## tetragonal SrTiO3 (I4/mcm), Cu on Ti's site, charge -1, spin 1, about C1 symmetry, nucleus: Sr with 12 O at 2.67 to 2.87 Å, 3.34 Å from the atom with the most spin, mean of 6 alike
HSE results
remark: some of the distortion may be the host's own; the isotropic part lacks core polarization
⁸⁷Sr principal hyperfine coupling constant of smallest magnitude: 0.40 MHz
intermediate-magnitude principal value of the ⁸⁷Sr hyperfine tensor: 0.53 MHz
⁸⁷Sr principal hyperfine coupling constant of largest magnitude: 0.53 MHz